We ran r²SCAN on the 4H-SiC/P0.6Hf0.4O2.3 interface (remark: a learned potential made the glass) and found that its mass density of the insulator is 4.123 g/cm^3 and its optical dielectric constant of the insulator is 2.572. We ran r²SCAN+rVV10 on I-42d ZnSiAs2(101) on I-42d AgAlS2(101) and found that its ideal work of adhesion is 0.71 J/m^2, its d_min across the interface is 2.30 Å and its potential step due to the interface dipole is -0.46 eV.